Crystal  Space group  Case  Method  Remark  Result  experiment
MgY3N  Pm-3m  -  OFR2  -  ΔHf -0.84 eV per atom  -
LiTiRhPb  F-43m  -  BLYP  -  calculated band gap Eg 0.93 eV  -
ZrPd₃  #221  keeping the TiPd₃ lattice  r²SCAN  -  lowest zone-center optical phonon frequency (negative if imaginary) 163.9 cm^-1; EPC constant λ 0.072; electron mean free path λ (300 K) 62.67 nm  -
ordered K₀.₅Rb₁.₅Se₀.₅Te₀.₅  #160  -  HSE  doubtful: it includes the strain energy of another functional's geometry  ΔE_mix vs. R-3m Rb₄SeTe and R-3m K₄SeTe 9.227 meV per atom  -
Y5RuAl4  P4/mmm  -  PET-MAD-S 1.6 (machine-learned potential)  -  lowest zone-center optical phonon frequency (negative if imaginary) 56.93 cm^-1  -
ordered Ba₀.₂₅Sr₀.₅Ca₀.₂₅O  #123  -  GGA-PBEsol  -  ε∞ (isotropic average) 4.003; zero-frequency electronic refractive index (directional average) 2.001; Δn (ne − no) 0.000  -
MgCo₅  #189  -  GGA-PBEsol  -  calculated band gap Eg 0.00 eV  -
Li₂Cu  #123  keeping the Ag₂Cu lattice  r²SCAN  -  calculated band gap Eg 0.00 eV  -
Ti₆Mo₂CuNi₃  #107  -  HSE  -  near-Fermi-level density of states (DOS, window half-width ≈ 0.4 eV) 0.752 states/eV per atom  -
Cs₂AgTlCl₂F₄  #139  -  r²SCAN  -  effective mass of electrons 0.48 m_e  -
CoFe₈  #139  -  r²SCAN  -  ΔHf 0.71 eV per atom  -
zinc-blende beryllium selenide  -  +1.12% shear, axes [001] and [110]  WC  -  calculated minimum direct energy gap 4.149 eV  unstrained BeSe (zincblende, F-43m): smallest direct gap = 5.5 eV (direct gap at zone centre)
B₂PAs  #115  -  GGA-PBEsol  -  lowest zone-center optical phonon frequency (negative if imaginary) 245.5 cm^-1  -
In₄BP₅  #119  -  GGA-PBEsol  -  lowest zone-center optical phonon frequency (negative if imaginary) 47.75 cm^-1; mean κ_lat (T = 300 K) 4.566 W/mK; κ_lat ⊥ c at 300 K 4.983 W/mK; orientation-averaged phonon thermal conductivity at 300 K for isotopically pure material 4.573 W/mK  -
ordered Ba₀.₂₅Sr₀.₇₅ClI  #107  -  r²SCAN  -  ΔHf -2.43 eV per atom  -
ordered In₂.₅Ga₀.₅S₄  #82  at a pressure of 4 GPa  r²SCAN  without LO-TO splitting  highest Γ-point phonon frequency 323 cm^-1  -